Calculations on Ni<sub>12</sub>AlP<sub>3</sub> (P4/mmm, tetragonal) (under biaxial strain of +1.6% in the (100) plane) with HISS yield a V/N of 10.4 Å3/atom.